r²SCAN+rVV10 gives the reaction Si-C + H2 → Si-H + H-C of one molecule with one Si-C bond in hydrogenated amorphous silicon carbon nitride (SiCN:H) with 39 at.% H (model composition Si₃₆N₂₂C₂₈H₅₄) (scissile bond of 1.92 Å chosen to give a low-energy transition structure, attacked Si center bearing 2 N and 2 C, departing C bearing 1 H and 3 Si, angled 93°, 102° and 146° from that bond) (remark: the glass is a bond-switching model) a zero-point correction to the energy of the molecule beside the bond before it reacts (relative to the free gas and the empty glass) of 0.03 eV and a zero-point correction to the reaction energy (from the free gas and the empty glass) of 0.28 eV.
GGA-PBEsol predicts that GaN with 50% cation-site Er doping in the layered-hexagonal (h-BN-type) phase, layers held planar (fully relaxed, single Ga₂₄Er₂₄N₄₈ SQS) (remark: not checked against measurements) has a lattice constant a of 3.648 Å and a lattice constant c of 4.760 Å.
HSE gives an oxygen divacancy (V_O–V_O) in hafnon (hafnium orthosilicate) (charge +1, spin 1/2, about C2v symmetry, nucleus: O with 1 Si at 1.66 Å and 2 Hf at 2.13 to 2.28 Å, 1.66 Å from the atom with the most spin, mean of 2 alike) an isotropic ¹⁷O hyperfine coupling a of -3.04 MHz, an axial ¹⁷O hyperfine coupling b (A∥ = a + 2b) of -5.28 MHz, a quadrupole coupling eQVzz/h of ¹⁷O of -2.77 MHz, a field-gradient asymmetry η of 0.46, a net spin on the atom (in its Voronoi cell) of 0.032 electrons and a net s spin on the atom (in its PAW sphere) of 0.001 electrons.
r²SCAN+rVV10 gives the band of the antisymmetric Hf-O stretch of O bonded to three Hf (mixed with the bend of OH bonded to two Hf; skeletal bend at Hf bonded to seven O; one mode per cell) at the reacting site after the step O-HfCl3* + H2O → O-HfCl2(OH)* + HCl (earlier: HfCl4 binds at O-H and loses Cl as HCl) on hydroxylated (1̄11) face of monoclinic-phase HfO₂ with singly coordinated OH at 2.3 nm⁻² and bridging OH at 2.3 nm⁻² (simulation cell of 1.3 nm²) (remark: not checked against measurements; the product may have lower forms) an infrared intensity (per cell, field normal to the surface) of 79 km/mol.
HSE predicts that Ge2 Li7 (Cmmm) (r2SCAN cell and atomic positions, with b > a > c) has a ballistic conductance per area (across the (111) plane) of 0.199 ×10¹⁵ S/m².
r²SCAN+rVV10//rev-vdW-DF2 predicts that the reaction NH3* + F* → NH2* + HF* on Ru(0001) (remark: not checked against measurements) has a reaction energy (each species adsorbed separately) of 0.71 eV.
GGA-PBEsol predicts that perovskite-phase SrTiO₃ with Ca occupying 4 of the Sr sites in 8 formula units (one quasi-random cell, (001) film clamped to the lattice of SrMoO3, space group Pm) (remark: not checked against measurements; for one orientation of the dopants) has a mean in-plane stress (positive if tensile) of 3.7 GPa and an imposed biaxial strain (positive if tensile) of 2.28 %.
rev-vdW-DF2 with HSE06 band edges predicts that P in an interstitial position (Pᵢ) in HZO (P2₁) (ordered alloy, chemical potentials referenced to the elemental phases) (remark: a lower state may be missing; not checked against measurements) has a formation energy with Fermi level in mid gap of 4.49 eV and a most stable charge with Fermi level in mid gap of 3 e.
transition-state theory on r²SCAN+rVV10 gives the reaction O-[C3H9Si]* + Mo(MeCp)(CO)2(NO) → O-Mo(CO)2(NO)* + [C3H9Si]MeCp (Mo(MeCp)(CO)2(NO) = dicarbonyl(methylcyclopentadienyl)(nitrosyl)molybdenum) at a full inhibitor layer of (dimethylamino)trimethylsilane (bound by SiMe3(NMe2) + H* → SiC3H9* + C2H7N; 2.7 per nm²) on amorphous Al₂O₃ surface with an OH density of 7.2 nm⁻² (lateral cell area 1.11 nm², under 10 Pa of gas) (remark: not checked against measurements; one patch of a glass that a learned potential made; the slab has a lower form; with estimated vibrations) a log10 of the net rate per site in s⁻¹, ignoring competing reactions (150 °C) of -33.0, a log10 of the net rate per site in s⁻¹, ignoring competing reactions (250 °C) of -27.2 and a log10 of the net rate per site in s⁻¹, ignoring competing reactions (350 °C) of -23.2.
HSE06 on r²SCAN geometries predicts that an O atom (bonded to 2 In and 1 Ga; to 3 In and 1 Ga without the defect; 2.38 Å from the defect) at interstitial H (charge -1; as a hydroxyl; nearest metals Ga at 2.4 Å, Ga at 2.5 Å, In at 2.7 Å, Ga at 2.8 Å and In at 3.0 Å) in amorphous In-Ga-O with In:Ga = 3:1 (remark: such values missed their lab check; a learned potential made the glass; it may ionize in a larger cell; metals trap two of the electrons, and in HSE06 such forms are almost never as stable as charge +1; includes a lasting rearrangement of the glass; the sign means little, as η is near 1) has a quadrupole coupling C_Q of ¹⁷O of 3.10 MHz.
r²SCAN-D4//ωB97X-D3(BJ) predicts that the dipolar dissociation (DD) channel e⁻ + SnCl(NH₂)₂ → [NH₂]⁻ + [SnCl(NH₂)]⁺ + e⁻ (gas phase) (remark: not checked against measurements) has a thermochemical threshold energy at 0 K of 9.64 eV.
LDA on r²SCAN+rVV10 geometries predicts that Y_Hf at the 180° domain wall on (110) in polar orthorhombic HfO₂ (space group Pca2_1) (with the tetragonal pattern reversed and the polar layers in register, charge -1, defect at (0, 0, 0) of the non-polar parent's cell, one defect per 73 Å² of wall, wall moving with oxygen crossing the cation plane) (remark: not checked against measurements; depends on the cell's width; uncorrected for its images' field, which can attract the wall) has a highest overall climb for the wall to pass the defect (easier direction) of 0.316 eV and a highest overall climb for the wall to pass the defect (harder direction) of 0.359 eV.